According to MS1, BaPdIn (C2/m) has a calculated energy gap of 0.00 eV.